DFT results

We ran r²SCAN+SOC on the (010) surface plane of AuAl (Pnma, No. 62) (8.8 Å film) (remark: doubtful) and found that its density of electronic states g(E) within roughly 0.2 eV on either side of the Fermi level is 0.233 states/eV per atom.
We ran r²SCAN+rVV10 on a 2D form of PdV2Te6 (C2/m, No. 12) (2 layers) and found that its density of electronic states g(E) within roughly 0.2 eV on either side of the Fermi level is 0.483 states/eV per atom, its spin polarisation in the vicinity of the Fermi level is 49.94 % and its maximum local spin moment is 1.839 μ_B.
When the (001) surface plane of Ca3MgIn (Cmcm, No. 63) (10.9 Å film) is calculated with r2SCAN, the density of electronic states g(E) within roughly 0.2 eV on either side of the Fermi level is 0.630 states/eV per atom.
We ran rMS-RPBEl on the (110) surface of Ta8V (I4/mmm) (13.8 Å film) and found that its density of electronic states g(E) within roughly 0.2 eV on either side of the Fermi level is 1.290 states/eV per atom.
We ran MS1 on the (010) surface plane of ordered Ga0.5Al0.5As0.5Sb0.5 (Cm, No. 8) (8.0 Å film) and found that its density of electronic states g(E) within roughly 0.2 eV on either side of the Fermi level is 0.456 states/eV per atom.
When the (100) surface plane of Pt2Al (Pnma, No. 62) (10.8 Å film) is calculated with LDA, the density of electronic states g(E) within roughly 0.2 eV on either side of the Fermi level is 0.415 states/eV per atom.
We ran HSE06 on a slab cut parallel to the (100) plane of Y8Ti (about 10 Å thick ({110} on the underlying cubic axes), with Sc for the outermost Y) and found that its density of electronic states g(E) within roughly 0.2 eV on either side of the Fermi level is 1.290 states/eV per atom.
We ran HSE06 on the (10-10) surface of ZrNbMn4 (P-3m1) (12.5 Å film) and found that its density of electronic states g(E) within roughly 0.2 eV on either side of the Fermi level is 0.563 states/eV per atom, its spin polarisation in the vicinity of the Fermi level is -5.54 % and its maximum local spin moment is 4.289 μ_B.
We ran r²SCAN+D3(BJ)-ATM on a 2D form of W2ReS3Se3 (Cm, No. 8) (1 layer) and found that its density of electronic states g(E) within roughly 0.2 eV on either side of the Fermi level is 0.456 states/eV per atom.
When the (101) surface plane of Ti3CoPd2 (P4/mmm, No. 123) (10.8 Å film) is calculated with SOGGA, the density of electronic states g(E) within roughly 0.2 eV on either side of the Fermi level is 1.262 states/eV per atom and the maximum local spin moment is 0.000 μ_B.
We ran r²SCAN+SOC on the (001) surface plane of orthorhombic GdTiO3 (8.0 Å film) (remark: doubtful: the cells may be in different spin or electronic states, so their differences needn't come from the stated change) and found that its density of electronic states g(E) within roughly 0.2 eV on either side of the Fermi level is 0.253 states/eV per atom.
When the (100) surface plane of Ta3Mo8 (C2/m, No. 12) (11.3 Å film) is calculated with PBEsol, the density of electronic states g(E) within roughly 0.2 eV on either side of the Fermi level is 0.809 states/eV per atom.
We ran SG4 on a slab cut parallel to the (001) plane of AlSn4 (about 13 Å thick, with Pb for the outermost Sn) and found that its density of electronic states g(E) within roughly 0.2 eV on either side of the Fermi level is 0.451 states/eV per atom.
When the (001) surface plane of PtNi3Si4 (P21/m, No. 11) (11.3 Å film) is calculated with HSE06, the density of electronic states g(E) within roughly 0.2 eV on either side of the Fermi level is 0.219 states/eV per atom.
We ran PBEsol on the (11-20) surface plane of Au3In4Bi3 (P3m1, No. 156) (4.4 Å film) and found that its density of electronic states g(E) within roughly 0.2 eV on either side of the Fermi level is 0.173 states/eV per atom.
When the (10-10) surface of Mg3Y3CuZn2 (P-62m) (19.2 Å film) is calculated with HISS, the density of electronic states g(E) within roughly 0.2 eV on either side of the Fermi level is 0.673 states/eV per atom.
When Y3RhPd2InSn2 (Amm2, No. 38) is calculated with PBEsol, the density of electronic states g(E) within roughly 0.2 eV on either side of the Fermi level is 0.539 states/eV per atom.
We ran r2SCAN on Co2Te2ClBr (Pmm2) (remark: doubtful) and found that its density of electronic states g(E) within roughly 0.2 eV on either side of the Fermi level is 0.314 states/eV per atom and its spin polarisation in the vicinity of the Fermi level is 1.65 %.
When the (11-20) surface plane of Pt2CuZn (R-3m, No. 166) (6.9 Å film) is calculated with HSE06, the density of electronic states g(E) within roughly 0.2 eV on either side of the Fermi level is 0.478 states/eV per atom.
When the (11-20) surface plane of SrAg2Zn (R-3m, No. 166) (4.5 Å film) is calculated with r2SCAN, the density of electronic states g(E) within roughly 0.2 eV on either side of the Fermi level is 0.278 states/eV per atom.
When WRh3 (Pmmn, No. 59) is calculated with HISS, the density of electronic states g(E) within roughly 0.2 eV on either side of the Fermi level is 0.559 states/eV per atom.
We ran PBEsol on TaNbN (P21/m, No. 11) and found that its density of electronic states g(E) within roughly 0.2 eV on either side of the Fermi level is 0.379 states/eV per atom.
We ran PBEsol on the (110) surface plane of ScNi5Al4 (P4/mmm, No. 123) (8.2 Å film) and found that its density of electronic states g(E) within roughly 0.2 eV on either side of the Fermi level is 0.545 states/eV per atom.
We ran r²SCAN+D3(BJ) on a 2D form of ordered NiSe0.5S1.5 (P-3m1, No. 164) (2 layers) and found that its density of electronic states g(E) within roughly 0.2 eV on either side of the Fermi level is 0.403 states/eV per atom.
When the (110) surface plane of Zr3Zn4In2 (C2/m, No. 12) (7.9 Å film) is calculated with r2SCAN, the density of electronic states g(E) within roughly 0.2 eV on either side of the Fermi level is 0.797 states/eV per atom.
When the (001) surface plane of Sr4Au2N (I4/mmm, No. 139) (15.7 Å film) is calculated with r²SCAN+SOC (remark: doubtful), the density of electronic states g(E) within roughly 0.2 eV on either side of the Fermi level is 0.482 states/eV per atom.
We ran HSE06 on Sc3CuAl2 (P4/mmm, No. 123) and found that its density of electronic states g(E) within roughly 0.2 eV on either side of the Fermi level is 0.463 states/eV per atom.
We ran HSE06 on a slab cut parallel to the (001) plane of LaCoGe2 (about 8 Å thick) and found that its density of electronic states g(E) within roughly 0.2 eV on either side of the Fermi level is 0.505 states/eV per atom.
When a slab cut parallel to the (101) plane of ScAgAs2 (about 11 Å thick (on the ordered crystal's own axes), with Cd for the outermost Ag) is calculated with vdW-DF-C09 (remark: doubtful), the density of electronic states g(E) within roughly 0.2 eV on either side of the Fermi level is 0.295 states/eV per atom.
We ran r²SCAN+rVV10+SOC on the (110) surface plane of ordered LaIn0.5Ga0.5 (P4/mmm, No. 123) (5.4 Å film) (remark: doubtful) and found that its density of electronic states g(E) within roughly 0.2 eV on either side of the Fermi level is 0.678 states/eV per atom.
When the (11-20) surface plane of PtNi2Cu3 (P3m1, No. 156) (3.9 Å film) is calculated with HISS, the density of electronic states g(E) within roughly 0.2 eV on either side of the Fermi level is 0.240 states/eV per atom, the spin polarisation in the vicinity of the Fermi level is 13.89 % and the maximum local spin moment is 0.988 μ_B.
When a slab cut parallel to the (110) plane of RuCuZn2 (about 8 Å thick, with Ag for the outermost Cu) is calculated with AM05, the density of electronic states g(E) within roughly 0.2 eV on either side of the Fermi level is 0.500 states/eV per atom.